Simulation summary

crystal & theory & average number of nuclear-spin memories per center \\
\hline
NV⁻ center in diamond with 3.5% ¹³C under (−2, 0, 0)% strain & r2SCAN hyperfine tensors & 1.37 \\
negatively charged NV center in 3C-SiC with a ¹³C abundance of 2.75% and a ²⁹Si abundance of 1% & r2SCAN hyperfine tensors & 0.506 \\